When a surface Si atom (bonded to 4 O; 2.1 Å below the surface's top heavy atom; one of 2 alike) of F-terminated amorphous SiO2 (4.1 F nm⁻²) is calculated with r²SCAN on r²SCAN+rVV10 geometries (remark: one small patch, and a learned potential made the glass; the surface is metastable, as it has a lower form), the atoms-in-molecules (AIM) charge on Si in the ground state is 3.23 e and the QTAIM charge of Si in the presence of the core hole, including the hole's charge is 3.51 e.
When a surface Si atom (bonded to O and 2 Si, and to O of the adsorbate; 1.5 Å below the adsorbate-free surface's top heavy atom) beside reacted MoO2Cl2 (inserted into a surface Si-Si bond) on Si(100)-(2×1), with one OH and one H on each dimer, and every OH on the same side of the row (coverage 0.85 per nm²) is calculated with r²SCAN on r²SCAN+rVV10 geometries (remark: other products may be lower), the atoms-in-molecules (AIM) charge on Si in the ground state is 1.54 e and the QTAIM charge of Si in the presence of the core hole, including the hole's charge is 0.86 e.
We ran r²SCAN on r²SCAN+rVV10 geometries on a surface Si atom (bonded to 3 N, and to O of the adsorbate; 2.4 Å below the adsorbate-free surface's top heavy atom) beside reacted CO2 (turned into CH2NO2 (with NH2 from the slab, on Si)) on non-crystalline Si3N4 functionalized with NH2 at 4.3 groups/nm² and NH at 4.3 groups/nm² (surface coverage 0.86 nm⁻²) (remark: one small patch, and a learned potential made the glass; the surface is metastable, as it has a lower form; other products may be lower) and found that its atoms-in-molecules (AIM) charge on Si in the ground state is 3.12 e and its QTAIM charge of Si in the presence of the core hole, including the hole's charge is 3.20 e.
We ran DFT (r2SCAN) on an oxygen divacancy in sinoite (Si2N2O) (charge +2, atom: Si with 3 N at 1.75 to 1.77 Å, 1.4 Å from the defect) (remark: the vacancy's electrons may be shared out unevenly) and found that its QTAIM atomic charge of Si in the ground state is 2.30 e and its Δq_Bader(Si) relative to the pristine bulk is -0.83 e.
We ran r²SCAN on r²SCAN+rVV10 geometries on a surface Si atom (bonded to 3 Co, and to N of the adsorbate; 0.2 Å above the adsorbate-free surface's top heavy atom) beside intact adsorbed trisilylamine on adsorbate-free (111) surface of CoSi2 with Si/Co/Si as its top three atomic layers (surface coverage 0.91 nm⁻²) (remark: at best metastable, as a reacted form is lower) and found that its atoms-in-molecules (AIM) charge on Si in the ground state is 0.81 e and its QTAIM charge of Si in the presence of the core hole, including the hole's charge is -0.01 e.
We ran r²SCAN on r²SCAN+rVV10 geometries on a surface Si atom (bonded to 4 Ni and Si, and to Cl and W of the adsorbate; 0.2 Å above the adsorbate-free surface's top heavy atom) beside intact adsorbed WOCl4 on bare Pnma-NiSi(010) (shortest cell edge along b) (surface coverage 0.89 nm⁻²) (remark: the thin slab distorts; the surface is metastable, as it has a lower form; at best metastable, as a reacted form is lower) and found that its atoms-in-molecules (AIM) charge on Si in the ground state is 0.50 e and its QTAIM charge of Si in the presence of the core hole, including the hole's charge is -0.24 e.
When a Si atom (bonded to 4 I) of intact adsorbed SiI4 on bare (110) face of NiAl (surface coverage 1.08 nm⁻²) is calculated with r²SCAN on r²SCAN+rVV10 geometries (remark: at best metastable, as a reacted form is lower), the atoms-in-molecules (AIM) charge on Si in the ground state is 1.58 e.
We ran r²SCAN on r²SCAN+rVV10 geometries on a Si atom (bonded to 3 Cl, and to O of the surface) of intact adsorbed SiHCl3 on bare, unpassivated amorphous InGaZnO4 (surface coverage 0.86 nm⁻²) (remark: one small patch, and a learned potential made the glass; partly dissociated, with a bond stretched by over 18%; at best metastable, as a reacted form is lower) and found that its atoms-in-molecules (AIM) charge on Si in the ground state is 2.92 e, its QTAIM charge of Si in the presence of the core hole, including the hole's charge is 2.35 e and its Bader electrons gained by the adsorbate upon core-hole creation (overestimates the charge transfer) is 0.59.
We ran r²SCAN on r²SCAN+rVV10 geometries on a Si atom (in C4H12N2Si; bonded to 2 N, and to 2 Ru of the surface) of reacted SiH2(NMe2)2 (split into C4H13N2Si (on Ru) and H (on Ru)) on bare Ru(0001) (coverage 0.99 per nm²) (remark: other products may be lower) and found that its atoms-in-molecules (AIM) charge on Si in the ground state is 2.14 e, its QTAIM charge of Si in the presence of the core hole, including the hole's charge is 1.35 e and its Bader electrons gained by the adsorbate upon core-hole creation (overestimates the charge transfer) is 1.51.
We ran r²SCAN on r²SCAN+rVV10 geometries on a Si atom (bonded to 3 H, and to O of the surface) of intact adsorbed SiH4 on HfO2(-111) (monoclinic, hydroxylated, 2.3 terminal OH nm⁻² + 2.3 bridging OH nm⁻²) (surface coverage 0.76 nm⁻²) and found that its atoms-in-molecules (AIM) charge on Si in the ground state is 2.76 e, its QTAIM charge of Si in the presence of the core hole, including the hole's charge is 2.10 e and its Bader electrons gained by the adsorbate upon core-hole creation (overestimates the charge transfer) is 0.61.
When H in an interstitial position in zircon-type HfSiO4 (charge state +1) is calculated with DFT (r2SCAN), the Bader atomic charge at a single Si site (distance to defect centre: 2.5 Å) is 3.18 e, the Bader atomic charge at a single Hf site (distance to defect centre: 2.5 Å) is 2.72 e, the O Bader charge averaged over 2 atoms located 2.9 Å from the center of the defect is -1.49 e, the Hf Bader charge averaged over 2 atoms located 2.9 Å from the center of the defect is 2.73 e, the Bader atomic charge at a single O site (distance to defect centre: 3.3 Å) is -1.48 e and the Bader atomic charge at a single Si site (distance to defect centre: 3.3 Å) is 3.19 e.
We ran DFT (r2SCAN) on Mo in an interstitial position in 4H-SiC (4H polytype, charge 0, atom: Si with 4 C at 1.79 to 1.88 Å, 4.0 Å from the defect) and found that its QTAIM atomic charge of Si in the ground state is 2.78 e and its Δq_Bader(Si) relative to the pristine bulk is 0.04 e.